| formula | space group | system | theory | V/N [Å³/atom] |
|---|---|---|---|---|
| Si$_2$CGe | R3m, #160 | uniaxial [0001] strain of +3% | GFN1-xTB (tight binding) | 17 |
| ZrSSe | P3m1, #156 | - | optB88-vdW | 24 |